Calculated properties

amorphous Ga-Zn-O with Ga:Zn = 1:5, Zn atom (bonded to 4 O at 1.95 to 1.99 Å), sample 3, generated by quenching, no defect introduced by r²SCAN (remark: such values missed their lab check; a learned potential made the glass) → ⁶⁷Zn quadrupole coupling constant (C_Q) 7.2 MHz, EFG tensor asymmetry 0.74
amorphous Ga-Zn-O with Ga:Zn = 1:2, Zn atom (bonded to 3 O and 1 H; to 4 O without the defect; 1.94 Å from the defect) at an O vacancy holding one H (charge +1; as H on metal; the missing O was bonded to 1 Ga and 3 Zn; nearest metals Ga at 1.8 Å, Zn at 2.0 Å, Zn at 2.3 Å, Zn at 3.1 Å and Ga at 3.4 Å) by r²SCAN (remark: such values missed their lab check; a learned potential made the glass; includes a lasting rearrangement of the glass) → ⁶⁷Zn quadrupole coupling constant (C_Q) 38.2 MHz, EFG tensor asymmetry 0.54